{"formula": "gas-phase dissociation MgMe → Mg + CH3", "xc": "CCSD(T)//ωB97X-D3(BJ)", "remark": "not checked against measurements", "bond dissociation energy at 0 K [eV]": 1.02}